At the r²SCAN+D3(BJ) level, Ag2LiF4 (space group Fd-3m) (remark: doubtful: it includes the strain energy of another functional's geometry) shows an enthalpy of formation of -1.65 eV/atom.